DFT results

Within RPBE on rescaled r²SCAN geometries, (111) cleavage with Ti replacing Cu atoms at the fracture plane in Cu (Fm-3m) (Ti areal density 4.52 nm⁻², i.e. 1 per 4 in-plane primitive cells, uncharged cell, interlayer spacing 2.06 Å at the cut) (remark: not checked against measurements) is found to have a relaxed cleavage energy (sum over both faces) of 2.32 J m-2.

Within r²SCAN+rVV10//rev-vdW-DF2, the dissociation of adsorbed BBB into adsorbed B2 and B on Mo(110) (remark: not checked against measurements) is found to have a ΔE of reaction with adsorbates at infinite separation of 0.67 eV.

Within rev-vdW-DF2 with HSE06 band edges, As on Hf's site in HfZrO4 (P21) (an ordered alloy, with the pure elements as reservoirs) (remark: not checked against measurements) is found to have a defect formation enthalpy with the Fermi energy at midgap of 7.61 eV and an energetically most favorable charge state, Fermi level halfway between VBM and CBM of -1 e.

a single Ru atom adsorbed on a pseudomorphic Co single layer on Ru(0001) was studied in r²SCAN+rVV10 (remark: not checked against measurements; a lower site may have been missed; the adatom is metastable, as it's lower once it enters or rearranges the surface; it's partly embedded in the top layer; the program warned about an electronic state; functionals disagree on its spin; the added element's arrangement is assumed), where its lowest hopping diffusion barrier equals 0.451 eV.

The reaction Hf(NMe2)4 → HfC8H24N4(H)* (in which the surface's O-H bond parts, with what it took from the surface in brackets; Hf(NMe2)4 = tetrakis(dimethylamido)hafnium) at a full inhibitor layer of iodoethane (bound by EtI → C2H5* + I*; 1.7 per nm²), less one molecule per cell, on a-HfO2 slab with 6.7 surface OH per nm² (in-plane cell area 1.19 nm², pressure of the gas 10 Pa) was studied in transition-state theory on rev-vdW-DF2//r²SCAN+rVV10 (remark: not checked against measurements; one patch of a glass that a learned potential made; the product can fall back, so it assumes a further step that takes 1 s; with estimated vibrations), where its log10 of net reaction events per site per second at 150 °C, disregarding competing reactions equals 0.8, its log10 of net reaction events per site per second at 250 °C, disregarding competing reactions equals -3.3 and its log10 of net reaction events per site per second at 350 °C, disregarding competing reactions equals -6.1.

the hcp Ru(0001) / Mo-terminated W5Si3-type Mo5Si3(110) junction (stack given from the bottom upwards, 16:3 matched surface cells, coherency strain up to 1.3%, azimuthal misorientation 9° between successive crystals' close-packed rows) was studied in GGA-PBEsol (remark: the same calculation in r2SCAN missed its lab check; an idealized interface; a lower structure may exist), where its interfacial work of adhesion, Mo5Si3 overlayer on Ru equals 5.16 J m-2.

Within PBE0-D3(BJ), gaseous SnCl2 is found to have a r(Sn-Cl) between the central atom and the ligand of 2.364 Å, an intrinsic atomic orbital (IAO) charge of the central Sn atom of 0.79 e and a q_Bader(Sn), central atom of 1.21 e.

Within DD-PBE0, N on O's site in amorphous InGaZnO4 (cooled at 270 K/ps) (remark: a learned potential made the glass; not checked against measurements, and a related check on crystals missed; a single hole may be bound too weakly) is found to have a σ of ε(+1/0) over sites of 0.39 eV, a σ of ε(0/-1) over sites of 0.41 eV, a standard deviation over sites of the (+1/0) transition level above the valence band maximum of 0.39 eV and a standard deviation over sites of the (0/-1) transition level above the valence band maximum of 0.39 eV.

The reaction Ru(PhEt)(Et-chd) → Ru(PhEt)* + Et-chd (Ru(PhEt)(Et-chd) = (1-ethyl-1,4-cyclohexadiene)(ethylbenzene)ruthenium) on AlN(0001) with three NH2 and one NH3 per four surface Al atoms (in-plane cell area 1.00 nm², pressure of the gas 10 Pa) was studied in transition-state theory on rev-vdW-DF2//r²SCAN+rVV10 (remark: this method missed its lab check on sticking probabilities; a lower path may exist; an upper limit; crowded by its periodic images; from a constrained structure, not a true saddle; the polar slab has an unscreened field; with estimated vibrations), where its Arrhenius Ea of the reaction from the adsorbed state at 250 °C equals 2.22 eV and its common logarithm of the forward reaction rate coefficient (per second, from the adsorbed state) at 250 °C equals -10.9.

The v_Si–N_C complex in 4H-SiC (P6_3mc) (4H host, defect with charge -3 and Cs point-group symmetry) was studied in RPBE at r²SCAN's lattice, where its average distance between the defect N atom and 3 neighboring Si atoms equals 1.770 Å.

Within DD-RSH-CAM, Ni_Ca in fluorite CaF2 (remark: this charge state isn't settled) is found to have a minimum Ni–F interatomic distance in charge state -4 of 2.83 Å and a magnitude of the Ni displacement from its lattice site for defect charge -4 of 1.05 Å.

Within transition-state theory on HSE06-D3(BJ)//r²SCAN+rVV10, the reaction O-Hf(C5H5)(NMe2)(OH)* + H2O → O-Hf(C5H5)(OH)2* + HNMe2 (co-reactant's ligand exchange; following O-H* + HfCp(NMe2)3 → O-Hf(C5H5)(NMe2)2* + HNMe2 and then O-Hf(C5H5)(NMe2)2* + H2O → O-Hf(C5H5)(NMe2)(OH)* + HNMe2; the grafted Hf is bonded to one O of the surface) on SiO2(101) surface (α-cristobalite) bearing 4.9 OH/nm² as single silanols (in-plane supercell area 1.63 nm²) (remark: r2SCAN+rVV10 missed its lab check on barriers) is found to have a log10 k_ads→TS (k in s⁻¹) at 300 °C of 8.7 and a log10 k_ads→TS (k in s⁻¹) at 400 °C of 9.0.

decomposition of adsorbed Al(CH2CHCH2)(C2H5)2 to adsorbed Al(CH2CHCH2)(C2H5) and adsorbed C2H5 on Al/Ir-terminated IrAl(110) was studied in rev-vdW-DF2 (remark: this method puts whole depositions too far uphill), where its ΔE of reaction with adsorbates at infinite separation equals -0.30 eV.

Ir_i in c-Si (spin magnetic moments of 1 and 0 μB in charge states 0 and -1, respectively) was studied in HISS + one-dimensional multiphonon theory with HSE06 coupling (remark: from an extrapolated curve; other routes probably dominate; such values missed their lab check badly, and real capture can be far faster), where its σp (direct multiphonon, 300 K, q = -1) equals 1.6e-21 cm².

Within B2GP-PLYP-D3(BJ)//ωB97X-D3(BJ), the gas-phase dissociative electron attachment e⁻ + GeMe3(NCO) → GeMe2(NCO)⁻ + CH3 (remark: not checked against measurements) is found to have a thermochemical onset at 0 K of 1.33 eV.

the gas-phase dissociative ionization e⁻ + Mo(NtBu)2(NMe2) → Mo(NtBu)2 + NMe2⁺ + 2 e⁻ was studied in B2GP-PLYP-D3(BJ)//ωB97X-D3(BJ) (remark: not checked against measurements; a ground state's spin is unsure; the ion is taken intact, though it has a lower isomer), where its thermochemical onset at 0 K equals 12.65 eV.

Within PBEsol ΔSCF on r²SCAN+rVV10 geometries, a Si atom (bonded to 2 H and 2 Cl) of intact adsorbed SiH2Cl2 on O-covered Ir(111) (0.25 ML, fcc sites, 2×2) (areal coverage of 0.98 per square nanometer) (remark: its lab check passed, but had no case like this; at best metastable, as a reacted form is lower) is found to have a binding energy of the Si 2p3/2 photoemission line (zero at the Fermi level, calibrated using one measured line) of 101.49 eV.

Within rev-vdW-DF2, CH3C(ads) → CH3(ads) + C(ads) on mixed-terminated (Al/Co) CoAl(110) (remark: this method missed its lab check) is found to have a barrier height from the adsorbed reactant to the transition state of 1.62 eV.

Within rev-vdW-DF2//r²SCAN+rVV10, AlMe2Cl adsorbed on bare α-Al2O3(0001) (associative (non-dissociative) adsorption at 0.73 nm⁻²) (remark: not checked against measurements; counts from the monomer, though the vapour can be largely dimers) is found to have a ΔE_ads (negative means binding) of -4.02 eV.

Within HSE06 on r²SCAN+rVV10 geometries, charge-compensated Ba-doped tetragonal ZrO2 (P42/nmc) with Ba on 6.25% of cation sites and vacancies on 3.12% of O sites (polar-phase (111) in-plane lattice, ε∥ = -2%, this phase in its lowest-energy epitaxial orientation, single quasirandom Zr30Ba2O62 supercell) (remark: not checked against measurements; the tetragonal cell is distorted, and is tetragonal only on average) is found to have a theoretical energy band gap (counting any defect levels) of 5.3 eV.

Within ωB97M-V//ωB97X-D3(BJ), the gas-phase abstraction AlH(CH3)2 + H → AlH(CH2)(CH3) + H2 (remark: this method missed its lab check on activation energies) is found to have a 298 K activation enthalpy for the doublet channel measured from the separated-reactant asymptote of 29.2 kJ/mol.

the reaction SiI* → I* + Si* on Si-terminated MnP-type RhSi(011) (axes b < a < c) was studied in optB88-vdW//rev-vdW-DF2 (remark: not checked against measurements), where its ΔE of reaction with adsorbates at infinite separation equals -0.34 eV.

Within binary-encounter-Bethe (BEB) theory on Hartree-Fock orbitals with an ωB97M-V threshold, gaseous SnH3(NEt2) (name: (diethylamido)trihydridotin) (remark: not checked against measurements) is found to have an electron-impact TICS at 8 eV of 0.0270 Å², an electron-impact TICS at 10 eV of 0.433 Å², an electron-impact TICS at 12 eV of 0.834 Å², an electron-impact TICS at 15 eV of 2.59 Å², an electron-impact TICS at 20 eV of 6.63 Å² and an electron-impact TICS at 30 eV of 12.5 Å².

Within rev-vdW-DF2, an adlayer of NO on Ni-terminated δ-Ni2Si(100) (axes b < a < c) (1.05 nm² cell) (remark: not checked against measurements; the surface itself rearranges; at best metastable in rev-vdW-DF2) is found to have an average adsorption energy per adsorbate at a coverage of 15.3 nm⁻² (negative if bound) of -1.28 eV.